compound	space group	system	functional	remark	result
Nb2Ti3CN4	I4mm	-	mTASK	-	density of states within about 0.4 eV of the Fermi level 0.350 states/eV per atom
ZrRu3C	Pm-3m	Y substituting for Zr, 1 in 8	r2SCAN+D3(BJ)	-	density of states within about 0.4 eV of the Fermi level 0.315 states/eV per atom
Ru7Co3	P-6m2	Ga substituting for Co (site 2 of 2), 11.1% Ga	PBEsol	-	density of states within about 0.4 eV of the Fermi level 0.999 states/eV per atom; spin polarisation near the Fermi level -5.73 %; net spin moment of the cell 8.612 μB; largest spin moment on one atom 1.178 μB
PtTe	R-3m	Sn substituting for Pt, dopant: Sn, 7.14%	optB88-vdW	-	density of states within about 0.4 eV of the Fermi level 0.474 states/eV per atom
VRh7	Fm-3m	-	rVV10	-	density of states within about 0.4 eV of the Fermi level 1.115 states/eV per atom
NbTiPb2O6	Fm-3m	In substituting for Pb, 1 of 8 replaced	r2SCAN+SOC	doubtful	density of states within about 0.4 eV of the Fermi level 0.241 states/eV per atom
ZnPd4Ti4	I4/mmm	neutral Zn-on-Ti antisite defect, supercell of 27 atoms	PBEsol	-	density of states within about 0.4 eV of the Fermi level 0.898 states/eV per atom
CuFe2Zr3	P4/mmm	-	PBEsol	doubtful: the average over energy may be far from the value at the Fermi level itself, and can even change the other way	density of states within about 0.4 eV of the Fermi level 0.846 states/eV per atom
In3Pt12Mn	P4/mmm	neutral Mn-on-In antisite defect (site 2 of 2), supercell of 32 atoms	PBEsol	-	density of states within about 0.4 eV of the Fermi level 0.728 states/eV per atom; spin polarisation near the Fermi level 17.69 %; net spin moment of the cell 11.79 μB; largest spin moment on one atom 3.771 μB
AlCo4B	I422	-	PBEsol	-	density of states within about 0.4 eV of the Fermi level 1.154 states/eV per atom; spin polarisation near the Fermi level -51.29 %; largest spin moment on one atom 1.009 μB; energy of mixing from Co2B and Co2Al in the I4/mcm structure 122.5 meV/atom
AgSr4	Pm-3m	neutral Ag-site vacancy, supercell of 35 atoms	HSE06	-	density of states within about 0.4 eV of the Fermi level 0.894 states/eV per atom
SnGaIr2Sr	Cmme	Sb substituting for Sn, 1 of 6 replaced	r2SCAN+SOC	-	density of states within about 0.4 eV of the Fermi level 0.441 states/eV per atom
Bi4InBa	F-43m	Mg substituting for In, 1 of 4 replaced	r2SCAN+SOC	doubtful	density of states within about 0.4 eV of the Fermi level 0.482 states/eV per atom
NbWTe4	P-3m1	Bi substituting for W, 1 in 6	vdW-DF-cx	-	density of states within about 0.4 eV of the Fermi level 0.599 states/eV per atom
SrNiIn4	Cmcm	-	r2SCAN+rVV10	-	density of states within about 0.4 eV of the Fermi level 0.380 states/eV per atom
AlB2-type titanium diboride	-	Lu substituting for Ti, 1 of 8 replaced	HSE06	-	density of states within about 0.4 eV of the Fermi level 0.100 states/eV per atom